MoW₂O₉ [P-3m1] by GGA-PBE → atomic volume 14.1 Å3/atom
Heusler TiCo₂Mn (110) surface, 4.1 Å thick by GGA-PBE (remark: doubtful) → surface energy 2.18 J m⁻²
Mg₃ZnS₄ [Pm-3m], point defect Al_Zn, 1 out of 4 by WC (remark: doubtful) → energy of substitution -0.85 eV
Pb₃Sn₂SSe₄ (11-20) surface [R3m], 4.2 Å thick by r²SCAN → mean nearest-neighbour (NN) spacing 2.752 Å, slab thickness between the outermost nuclei 2.247 Å, smallest interatomic separation 2.642 Å